Simulation summary

According to RPBE, a single W atom adsorbed on the Cu(110) surface at a biaxial tensile strain of 1.5% (remark: the same calculation in r2SCAN+rVV10 missed its lab check on metal adatoms; the adatom is metastable, as it's lower once it enters or rearranges the surface; functionals disagree on its spin) has an adsorption energy relative to the free atom (negative = bound) of -3.536 eV.